AuGa [P63/mmc], (11-20) surface, 9.6 Å film by HSEsol -> DOS near E_F (about ±0.2 eV) 0.335 states/eV per atom
Hf4Ru5Sn [P4/mmm], (101) surface, 9.5 Å film by LDA -> DOS near E_F (about ±0.2 eV) 0.505 states/eV per atom
Cu4As (110) surface [I4/m], d_slab = 12.3 Å by r2SCAN -> DOS near E_F (about ±0.2 eV) 0.248 states/eV per atom
Ag4TeSe5 [I4/m] by PBEsol -> DOS near E_F (about ±0.2 eV) 0.449 states/eV per atom, Voigt–Reuss–Hill shear modulus 25.09 GPa, Young's modulus (Voigt–Reuss–Hill average) 68.18 GPa, c11 129.2 GPa, c12 55.70 GPa, c13 49.45 GPa
AgIn2Sn2 [I4mm] by LDA -> DOS near E_F (about ±0.2 eV) 0.446 states/eV per atom
Co5Pt2 (001) surface [C2/m], d_slab = 11.4 Å by HSE06 -> DOS near E_F (about ±0.2 eV) 0.284 states/eV per atom, spin polarisation near the Fermi level -26.71 %, largest local spin magnetic moment μ_spin 2.387 μB
MgTaRh2 [I4/mmm], (100) surface, 6.3 Å film by rev-vdW-DF2 -> DOS near E_F (about ±0.2 eV) 0.940 states/eV per atom
Pd2AuSn4 (10-11) surface [R-3m], d_slab = 7.5 Å by optB88-vdW -> DOS near E_F (about ±0.2 eV) 0.379 states/eV per atom
Pu2Ni2Sn [P4/mbm], (100) surface, 7.0 Å film by HSE06 (remark: not the ground state) -> DOS near E_F (about ±0.2 eV) 0.423 states/eV per atom, spin polarisation near the Fermi level 44.86 %, largest local spin magnetic moment μ_spin 4.878 μB
Zr2Rh2Ag [P4/mbm], (100) surface, 11.2 Å film by r2SCAN+SOC (remark: doubtful) -> DOS near E_F (about ±0.2 eV) 0.813 states/eV per atom
InAu5Sb2 [P21/m], (100) surface, 9.7 Å film by r2SCAN -> DOS near E_F (about ±0.2 eV) 0.371 states/eV per atom
HfNbMn2 [P4/mmm] by PBEsol -> DOS near E_F (about ±0.2 eV) 0.764 states/eV per atom, Fermi velocity averaged over the Fermi surface 3.834 10⁵ m/s, spin polarisation near the Fermi level -18.86 %, Voigt–Reuss–Hill shear modulus 82.02 GPa, Young's modulus (Voigt–Reuss–Hill average) 216.9 GPa, c11 384.4 GPa